Calculated properties

compound & symmetry & functional & mean distance from Re to its 4 nearest neighbours [Å] \\
\hline
CrReO6 & P21/m & rev-vdW-DF2 & 1.863 \\